First-principles data

Task: estimate the HSE06, with the vacuum from r2SCAN+rVV10 result for the (001) surface of HgCdGeS4 (I-4).
Answer: HSE06-calculated ionization energy (IE) 6.47 eV and HSE06 electron affinity of the most stable surface 4.15 eV

Q: What does HSE06, with the vacuum from r2SCAN+rVV10 give for a BeGa2Te4(102) slab (I-4, tetragonal) (against: TiO2)?
A: The HSE06-calculated ionization energy (IE) is 5.58 eV and the EA (HSE06) is 4.00 eV.

Q: What does HSE06, with the vacuum from r2SCAN+rVV10 give for an IrSeI(100) slab (F-43m, cubic)?
A: The HSE06-calculated ionization energy (IE) is 6.00 eV and the HSE06 electron affinity of the most stable surface is 3.94 eV.

Q: What does HSE06, with the vacuum from r2SCAN+rVV10 give for a TlBi4O4Cl7(010) slab (C2221, orthorhombic)?
A: The HSE06-calculated ionization energy (IE) is 8.03 eV and the HSE06 electron affinity of the most stable surface is 5.18 eV.

Task: estimate the HSE06, with the vacuum from r2SCAN+rVV10 result for a Hf2Br6Cl(001) slab (C2/m, monoclinic) (against: TiO2).
Answer: HSE06-calculated ionization energy (IE) 5.07 eV and EA (HSE06) 3.95 eV

Q: What does HSE06, with the vacuum from r2SCAN+rVV10 give for a CaGeCl6(0001) slab (P312, trigonal)?
A: The HSE06-calculated ionization energy (IE) is 8.74 eV and the HSE06 electron affinity of the most stable surface is 4.95 eV.

Task: estimate the HSE06, with the vacuum from r2SCAN+rVV10 result for a Hg3UCl12(0001) slab (P-31m, trigonal).
Answer: HSE06-calculated ionization energy (IE) 8.40 eV and HSE06 electron affinity of the most stable surface 5.63 eV

Q: What does HSE06, with the vacuum from r2SCAN give for a Sc2O3(01-12) slab (R-3c, rhombohedral)?
A: The HSE06-calculated ionization energy (IE) is 6.65 eV and the EA (HSE06) is 0.62 eV.

Task: estimate the HSE06, with the vacuum from r2SCAN+rVV10 result for the (31-1) surface of RbInO (C2/m).
Answer: HSE06-calculated ionization energy (IE) 2.86 eV and EA (HSE06) 1.69 eV

Task: estimate the HSE06, with the vacuum from r2SCAN+rVV10 result for a SnGeO3(0001) slab (R-3, rhombohedral).
Answer: HSE06-calculated ionization energy (IE) 4.95 eV and HSE06 electron affinity of the most stable surface 2.35 eV

Task: estimate the HSE06, with the vacuum from r2SCAN+rVV10 result for a Cu4TiS4(001) slab (I-42m, tetragonal).
Answer: HSE06-calculated ionization energy (IE) 6.85 eV and HSE06 electron affinity of the most stable surface 4.45 eV

Task: estimate the HSE06, with the vacuum from r2SCAN+rVV10 result for a Tl3SbO3(0001) slab (P-3, trigonal).
Answer: HSE06-calculated ionization energy (IE) 4.14 eV and HSE06 electron affinity of the most stable surface 2.65 eV

Task: estimate the HSE06, with the vacuum from r2SCAN+rVV10 result for a LaB2N3(10-10) slab (P6/mmm, hexagonal).
Answer: HSE06-calculated ionization energy (IE) 5.46 eV and HSE06 electron affinity of the most stable surface 4.31 eV